Computed values

Crystal  Space group  Method  Result
NaPd<sub>3</sub>Sb<sub>2</sub>  P6mm, #183  PBEsol  coherence length without defects 526 nm; product of λ and the phonons' mean square energy 70 meV²; spread of the superconducting gap over the Fermi surface 64 %; London penetration depth without defects 52 nm; logarithmic mean energy of the phonons that couple 9.2 meV
Na<sub>2</sub>Li<sub>2</sub>SrP<sub>2</sub>  R-3m, #166  evGW0  computed band gap 2.41 eV